How well do first-principles methods describe Nb2Be17 (R-3m)?

Density
- calculated, GGA-PBEsol: 3.39 g/cm³
- calculated, r2SCAN-L: 3.37 g/cm³
- calculated, r²SCAN: 3.35 g/cm³
- experiment: 3.2 g/cm³
- experiment: 3.23 g/cm³ (hR19)

Band gap
- calculated, r²SCAN: 0.00 eV
- calculated, r2SCAN-L: 0.00 eV
- calculated, GGA-PBEsol: 0.00 eV
- experiment: 0 eV (rhombohedral, a metal, no gap)

Bulk modulus
- calculated, r²SCAN: 144 GPa
- calculated, GGA-PBEsol: 144 GPa
- experiment: 141 GPa (hR19)

Young's modulus
- calculated, r²SCAN: 354 GPa
- calculated, GGA-PBEsol: 344 GPa
- experiment: 320 GPa (hR19)
- experiment: 296.3 GPa (rhombohedral)

Poisson's ratio
- calculated, r²SCAN: 0.09
- experiment: 0.121 (hR19)

Shear modulus
- calculated, r²SCAN: 162 GPa
- calculated, GGA-PBEsol: 156 GPa
- experiment: 143 GPa (hR19)